First-principles data

* AuIrS2 in R-3m, rhombohedral: DFT-PBEsol softest optical mode frequency at q = 0 (negative if unstable) 78.48 cm^-1, mean electronic dielectric constant ε_∞ 12.51, long-wavelength index of refraction (isotropic average) 3.537
* RbBeP in P6_3/mmc, hexagonal: DFT-PBEsol softest optical mode frequency at q = 0 (negative if unstable) 58.66 cm^-1
* Ti4S7Te in R3m: DFT (r2SCAN) softest optical mode frequency at q = 0 (negative if unstable) 81.79 cm^-1
* InNbO4 (indium niobate) in C2/m, monoclinic, in the unit cell of GaNbO4: DFT-PBEsol softest optical mode frequency at q = 0 (negative if unstable) -86.18 cm^-1, mean electronic dielectric constant ε_∞ 4.500, long-wavelength index of refraction (isotropic average) 2.121
* niobium gallium carbide MAX phase in P6_3/mmc, hexagonal: CHGNet 0.3.0 (machine-learned potential) softest optical mode frequency at q = 0 (negative if unstable) 24.48 cm^-1
* ScGe2 (scandium digermanide) in Cmcm, orthorhombic, under biaxial strain of +2% in the (001) plane: PET-OMat-S (machine-learned potential) softest optical mode frequency at q = 0 (negative if unstable) 77.35 cm^-1
* Zr2MoAu in P4/mmm, tetragonal: WC softest optical mode frequency at q = 0 (negative if unstable) 108.4 cm^-1
* Pb2HfOS3 in Immm, orthorhombic, in the unit cell of Ba2HfOS3: MACE-MPA-0 (machine-learned potential) softest optical mode frequency at q = 0 (negative if unstable) -118.9 cm^-1
* C40 vanadium disilicide in P6_222, hexagonal: DFT (r2SCAN) softest optical mode frequency at q = 0 (negative if unstable) 158.5 cm^-1
* Cu10CoNi in I4/mmm: PET-OMat-S (machine-learned potential) softest optical mode frequency at q = 0 (negative if unstable) 88.41 cm^-1
* ZrIr2Pd in P4/mmm, tetragonal: DFT (r2SCAN) softest optical mode frequency at q = 0 (negative if unstable) 122.8 cm^-1, phonon-limited basal-plane resistivity at room temperature 11.01 μΩ·cm, phonon-limited resistivity along the c axis at room temperature 12.83 μΩ·cm, λ_e-ph 0.309, electronic mean free path at room temperature 9.708 nm
* NaFeI4 in I-4, tetragonal: MACE-MPA-0 (machine-learned potential) (remark: not the ground state; doubtful: it relaxed to a cell whose proportions differ from the given one's by over 8%) softest optical mode frequency at q = 0 (negative if unstable) 23.19 cm^-1